DFT results

When Cd substituting for Ni in Ni2B in I4/mcm (1 in 16) is calculated with HSE12, the density of states N(E) averaged over approximately EF ± 0.4 eV is 0.304 states/eV per atom. We ran PBEsol on a neutral missing Pt atom (V_Pt) (next to 10 Ag and 2 Pt) in Ag3Pt2 in P2/m (40-atom simulation cell) and found that its density of states N(E) averaged over approximately EF ± 0.4 eV is 0.487 states/eV per atom. We ran HSE06 on Mo substituting for Cr in CrAl5 in C2/c (1 in 6) and found that its density of states N(E) averaged over approximately EF ± 0.4 eV is 0.267 states/eV per atom. When a neutral S-on-vanadium antisite defect (S_V) (14-fold site) in V2S in P4/nmm (24-atom simulation cell) is calculated with r2SCAN+rVV10, the density of states N(E) averaged over approximately EF ± 0.4 eV is 0.687 states/eV per atom. We ran HISS on Pb incorporated on the In sublattice (Pb_In) in In2Cu9Ti in R-3m (substituted fraction x = 1/8) and found that its density of states N(E) averaged over approximately EF ± 0.4 eV is 0.335 states/eV per atom. We ran HSE06 on B incorporated on the C sublattice (B_C) in ZrHf2C2 in R-3m (substituted fraction x = 1/14) and found that its density of states N(E) averaged over approximately EF ± 0.4 eV is 0.380 states/eV per atom. When Ta incorporated on the W sublattice (Ta_W) (site 2 of 2) in Pt3Mo7W2 in Pm (substituted fraction x = 1/4) is calculated with r2SCAN+SOC, the density of states N(E) averaged over approximately EF ± 0.4 eV is 0.809 states/eV per atom. When neutral interstitial H (H_i) in Pt2Rh in I4/mmm (27-atom simulation cell) is calculated with PBEsol, the density of states N(E) averaged over approximately EF ± 0.4 eV is 1.520 states/eV per atom.